1. Al<sub>3</sub>Si (aluminum silicide) [Pm-3m, No. 221], (111) surface plane: PBEsol work function 4.12 eV